Task: estimate the r²SCAN+rVV10 result for rhombohedral PdO2 [R-3m].
Answer: volume 13.0 Å³/atom

Q: What does r2SCAN give for tetragonal Ca5Rh2Sn [I4/mcm]?
A: The wavelength (dip in reflectance) is 510 nm and the reflectance (dip in reflectance) is 48 %.

Task: estimate the r²SCAN+U+rVV10 result for rhombohedral NiBr2 [R-3m].
Answer: mean Bader charge (Ni) 1.01 e and mean Bader charge (Br) -0.50 e

Q: What does r²SCAN+rVV10 give for C17H16N4 [Pc]?
A: The electron mass (at 3° from c) is 3.6 m_e and the electron mass (at 3° from the normal to the bc plane) is 5.8 m_e.

Task: estimate the r2SCAN result for monoclinic SrLaCuGaO5 [Cm].
Answer: gap slope with pressure 2.4 meV/GPa, calculated gap slope with log volume -0.30 eV, calculated least direct gap slope with log volume -0.93 eV, log moment slope with log volume 0.31 and hydrostatic bulk modulus 123 GPa

Q: What does r2SCAN give for tetragonal Cs3Na(O2)4 [I-42m]?
A: The mean Bader charge (Cs) is 0.89 e, the mean Bader charge (Na) is 0.90 e and the mean Bader charge (O) is -0.45 e.

Q: What does r2SCAN give for monoclinic Y3BiO3 [C2/m]?
A: The nearest neighbours (Y–O) is 2.20 Å and the nearest neighbours (Y–Bi) is 3.22 Å.

Task: estimate the r2SCAN result for Li4Y3US8 [R-3m].
Answer: mean Bader charge (Li) 0.91 e, mean Bader charge (Y) 2.00 e, mean Bader charge (U) 1.94 e and mean Bader charge (S) -1.45 e

Task: estimate the r2SCAN result for tetragonal Y2AgZn4Al3 [P-4m2].
Answer: permittivity at 633 nm (ε1) -0.64 and permittivity at 633 nm (ε2) 17

Task: estimate the r2SCAN result for monoclinic SrCu3Si2 [C2/m].
Answer: plasma frequency 4.55 eV, rms Fermi velocity 5.68 ×10⁵ m/s, resistivity times mean free path 14.3 ×10⁻¹⁶ Ω m², lowest plasma frequency 3.24 eV, highest plasma frequency 6.01 eV and resistivity times mean free path along best axis 8.64 ×10⁻¹⁶ Ω m²

Q: What does r2SCAN give for monoclinic Mg3In2Ga2 [C2/m]?
A: The reflectance (450 nm) is 85 %, the reflectance (550 nm) is 84 %, the reflectance (633 nm) is 83 % and the reflectance (650 nm) is 84 %.

Q: What does r²SCAN+rVV10 give for C12H8AgN3O3S [P-1]?
A: The gap slope with pressure is -194 meV/GPa, the calculated gap slope with log volume is 3.03 eV, the calculated least direct gap slope with log volume is 2.68 eV and the hydrostatic bulk modulus is 15.6 GPa.

Task: estimate the r²SCAN+rVV10 result for triclinic PaBr3 [P-1].
Answer: electron mass (at 27° from the normal to the ac plane) 2.2 m_e, electron mass (at 15° from [1−1−1]) 3.5 m_e and electron mass (at 23° from [101]) 5.2 m_e

Q: What does r2SCAN give for Ca3NiSn4 [Pmmn]?
A: The field gradient Vzz (Ni) is 0.76 ×10²¹ V/m², the field gradient's asymmetry (Ni) is 0.81, the quadrupole coupling size (Ni) is 2.97 MHz and the highest NQR line (Ni) is 1.64 MHz.

Task: estimate the r2SCAN result for Nd4Al2O9 [P21/c].
Answer: elastic constant (C46) 2.4 GPa

Q: What does r2SCAN give for tetragonal Hf4GaSb [P4/mcc]?
A: The permittivity at 633 nm (ε1) is 5.5 and the permittivity at 633 nm (ε2) is 17.

Task: estimate the r²SCAN+rVV10 result for orthorhombic FrMnCmSe3 [Cmcm].
Answer: calculated band gap 2.02 eV

Task: estimate the r2SCAN result for orthorhombic TiNiRhPt [Pmmm].
Answer: mean interband ε2 from 800 to 2500 nm 28

Task: estimate the r²SCAN+rVV10 result for orthorhombic C12H24Si3 [Fdd2].
Answer: nearest neighbours (C–H) 1.09 Å, nearest neighbours (C–C) 1.22 Å and nearest neighbours (Si–C) 1.83 Å

Q: What does r2SCAN give for orthorhombic CaRhIr2B2 [Cmmm]?
A: The states at Fermi level with spin-orbit coupling is 0.17 per eV per atom and the cohesive energy with spin-orbit coupling is 6.07 eV/atom.

Task: estimate the r2SCAN result for orthorhombic Au5Zn4 [Immm].
Answer: field gradient Vzz (Zn) 2.21 ×10²¹ V/m², field gradient's asymmetry (Zn) 0.77, quadrupole coupling size (Zn) 6.53 MHz and highest NQR line (Zn) 1.79 MHz

Q: What does HSE06 give for rhombohedral Mn3RhTe8 [R-3m]?
A: The calculated band gap is 0.00 eV.

Task: estimate the r²SCAN+rVV10 result for monoclinic Cu2SnI4 [C2/m].
Answer: volume 33.5 Å³/atom

Task: estimate the HSE06 result for Co3Al2Si3O12 [Ia-3d].
Answer: calculated least direct gap 5.04 eV

Q: What does r²SCAN+rVV10 give for monoclinic Tl3SBr [C2/m]?
A: The distance to the next valence band is 0.28 eV.

Task: estimate the r2SCAN result for orthorhombic Sc2Pt5Au [Pbam].
Answer: permittivity at 633 nm (ε1) 29 and permittivity at 633 nm (ε2) 41

Task: estimate the r2SCAN result for Li4BaN2 [I41/amd].
Answer: energy above hull 0.0 meV/atom, cohesive energy 3.05 eV/atom and density 3.10 g/cm³

Task: estimate the r2SCAN result for monoclinic K2AuH3 [C2/c].
Answer: volume 19.9 Å³/atom

Q: What does r²SCAN+rVV10 give for TaNbTe4 [P-6m2]?
A: The plasma frequency is 1.74 eV, the rms Fermi velocity is 3.09 ×10⁵ m/s, the resistivity times mean free path is 52.8 ×10⁻¹⁶ Ω m², the lowest plasma frequency is 0.84 eV, the highest plasma frequency is 2.05 eV and the resistivity times mean free path along best axis is 38.8 ×10⁻¹⁶ Ω m².

Q: What does r2SCAN give for monoclinic Ni2PtZn2 [C2/m]?
A: The mean Bader charge (Ni) is 0.01 e, the mean Bader charge (Pt) is -0.87 e and the mean Bader charge (Zn) is 0.42 e.

Task: estimate the r2SCAN result for monoclinic TiNb2C3 [C2/m].
Answer: mean Bader basin volume (Ti) 8.0 Å³, mean Bader basin volume (Nb) 10.7 Å³ and mean Bader basin volume (C) 12.0 Å³

Task: estimate the r2SCAN result for Fe2NiPt3 [P4/mmm].
Answer: magnetisation 1.19 T and spin polarisation at Fermi level -68 %